Calculated properties

Compound	Case	Functional	Bader net atomic charge (NAC) of Li [e]	sum of the Bader charges of the ligands [e]	Outward displacement Δz of the lithium atom [angstrom]	Shortest bond distance from the Li atom to the surface [angstrom]	Number of unbroken bonds between the Li atom and the surface
(100) surface of LiF	top Li atom (originally bonded to 5 F) carrying 1 N2H4, 1.18 nm² supercell	r²SCAN+rVV10	0.92	0.01	0.19	1.99	5